Formula & System & Functional & Remark & Result \\
\hline
P at the Cu(111)/TiN(111) coincidence interface with Ti-terminated TiN & area per solute 0.66 nm², supercell with 4:3 surface cells, rotation angle 30°, in-plane strains in TiN of -2.4% and -2.4% & PBEsol & the same calculation in r2SCAN missed its lab check; an idealized interface, with no sites tried inside the TiN; the conductor would break within itself first & Rice-Wang change in the work of separation per solute atom (negative if embrittling) (solute on the TiN fracture surface) -1.05 eV \\
phosphorus substituted on a Si site at the CSL interface between C54-type TiSi$_{2}$(001) and N-terminated TiN(111) & area per solute 1.38 nm², commensurate at 7:19 surface cells, twist angle of 4.2°, in-plane strains of -3.1% and -3.6% in TiN, lattice axes labelled a < b < c & r²SCAN & this method missed its lab check; an idealized interface, with no sites tried inside the TiN; may depend strongly on the coverage; the host has moments that may be an artifact; the conductor would break within itself first; the fracture surfaces are metastable & Rice-Wang change in the work of separation per solute atom (negative if embrittling) (solute on the TiSi2 fracture surface) -0.97 eV; change in the work of separation per area (solute on the TiSi2 fracture surface) -0.11 J/m² \\
sigma-5 (310)[001] symmetric tilt grain boundary in fcc Cu with Ca impurity & solute concentration at the boundary of 1 atom/0.81 nm² & RPBE & only its sign in r2SCAN was checked against measurements & Rice-Wang change in the work of separation per solute atom (negative if embrittling) (solute left where the cleavage finds it) -0.34 eV \\
zinc segregated at the Ru(0001)∥Ta-terminated WC-type TaN(0001) coincidence interface & area per solute 1.01 nm², supercell with 16:13 surface cells, rotation angle 13.9°, in-plane strains in TaN of 2.2% and 2.2% & r²SCAN & this method missed its lab check; an idealized interface, with no sites tried inside the TaN; the host has moments that may be an artifact; the conductor would break within itself first & Rice-Wang change in the work of separation per solute atom (negative if embrittling) (solute on the TaN fracture surface) -0.69 eV; change in the work of separation per area (solute on the TaN fracture surface) -0.11 J/m² \\
substitutional Mn on the Sc site at the Al$_{3}$Sc(111)/Ru(0001) coincidence interface & areal solute density 1/0.87 nm⁻², commensurate 3:13 surface cells, θ = 16.1°, ε(Ru) = 2.7%, 2.7% & PBEsol & the same calculation in r2SCAN missed its lab check; an idealized interface, with no sites tried inside the Ru; the conductor would break within itself first & Rice-Wang change in the work of separation per solute atom (negative if embrittling) (solute on the Al3Sc fracture surface) 0.15 eV \\
Mo(110)/BCC Ta(110) coincidence interface doped with Cr & areal solute density 1/0.63 nm⁻², commensurate 9:8 surface cells, θ = 19.5°, ε(Ta) = 1.1%, 1.1% & r²SCAN & this method missed its lab check; an idealized interface, with no sites tried inside the Ta; an atom of the conductor has entered the other material & Rice-Wang change in the work of separation per solute atom (negative if embrittling) (solute on the Ta fracture surface) -0.96 eV; change in the work of separation per area (solute on the Ta fracture surface) -0.24 J/m² \\
W replacing Si at the Σ9 (221) symmetric tilt grain boundary about [1$\bar{1}$0] in fluorite-type CoSi$_{2}$ & solute concentration at the boundary of 1 atom/1.27 nm² & r²SCAN & not checked against measurements & Rice-Wang change in the work of separation per solute atom (negative if embrittling) (solute at its most stable site on either fracture surface) 0.49 eV; change in the work of separation per area (solute at its most stable site on either fracture surface) 0.06 J/m²; free-surface segregation energy from a substitutional site in bulk CoSi2 (negative if bound) (solute at its most stable site on either fracture surface) -0.37 eV \\
Mo on the Ni sublattice at the Σ9 (221)[1$\bar{1}$0] symmetric tilt GB of CsCl-ordered NiAl & solute concentration at the boundary of 1 atom/0.74 nm² & PBEsol & not checked against measurements; the cut leaves faces that lie above the crystal's plain ones & Rice-Wang change in the work of separation per solute atom (negative if embrittling) (solute at its most stable site on either fracture surface) 0.53 eV \\